reaction HfH(cyclo[CCHCHCHCH])(Cp)* → HfH(Cp)* + cyclo[CCHCHCHCH]* on Hf/N-terminated HfN(100)
functional: rev-vdW-DF2
remark: the saddle has no imaginary mode on a rigid slab
d(Hf–C) at the transition state for the bond being cleaved: 4.11 angstrom
net Bader charge of the adsorbate at the transition state: -1.43 e
ZPE correction to the forward barrier: -0.14 eV

clean Ru(0001) surface, band of the antisymmetric Ru-C stretch of C bonded to two C and four Ru (mixed with the antisymmetric Ru-C stretch of CH bonded to two C and two Ru; one mode per cell) at the reacting site after the step RuCp2 → C10H9Ru* + H* (RuCp2 dissociates at a C-H bond of a ring), slab model with a cell area of 1.0 nm²
functional: r2SCAN+rVV10
remark: such values missed their lab check in r2SCAN+rVV10; the product may have lower forms
vibrational frequency in the harmonic approximation: 464 cm⁻¹
harmonic frequency ω of the deuterated analog (D for H): 448 cm⁻¹